Computed values

compound; symmetry; theory; cell volume per atom [A^3/atom]
VRuGe; P-3m1; r2SCAN; 13.6
YRh3P2; C2/m; r2SCAN; 15.4